Simulation summary

We ran r²SCAN on the (001) face of monoclinic CrHf$_{15}$O$_{32}$ in Cm (remark: may be polar) and found that its specific surface energy is 1.3 J/m^2. We ran r2SCAN+rVV10 on trigonal AgSb$_4$Se$_7$ in P$\bar{3}$m1 and found that its B$_0$ is 39 GPa. We ran r2SCAN+U on calcite-type manganese carbonate and found that its D$_{calc}$ is 3.69 g cm⁻³. In experiments on it, the density is 3.6992 g/cm³ (rhodochrosite, 299 K, X-ray). When hexagonal Hf$_2$TcFe$_3$ in P6$_3$/mmc is calculated with r²SCAN, the calculated bandgap energy is 0.0 eV.